DFT results

1. interstitial H near the interface of orthorhombic HfO2(100) on amorphous SiO2, 1.0 Å into the amorphous SiO2 from interface 2, bonded to 1 O at charge +1, bonded to 1 Hf + 1 Si at charge -1: HISS (remark: one site in one model; a metastable level in HSE06; the H stays a proton, with its electrons on the stack's own atoms; the same calculation in HSE06 missed its lab check) defect charge transition energy (+1/0) above the valence band edge of orthorhombic HfO2 6.23 eV, defect charge transition energy (0/-1) above the valence band edge of orthorhombic HfO2 4.24 eV
2. hydrogen at an interstitial site near the junction of orthorhombic-phase HfO2(100) and amorphous Al2O3, depth of 3.6 Å in amorphous Al2O3 from interface 1, 1 O neighbor(s) in charge state +1, 2 Al neighbor(s) in charge state -1: HISS (remark: one site in one model; a metastable level in HSE06; includes a wider rearrangement of the stack; the same calculation in HSE06 missed its lab check) defect charge transition energy (+1/0) above the valence band edge of orthorhombic HfO2 6.33 eV